Simulation summary

When rhombohedral ordered Mg0.5Zn0.5O (R3m) (-4.5% biaxial strain in the (0001) plane) is calculated with GW (G₀W₀@PBE), the computed band gap is 3.36 eV. Experiment gives Mg0.5Zn0.5O (alloy) a band gap of 4.5 eV (film).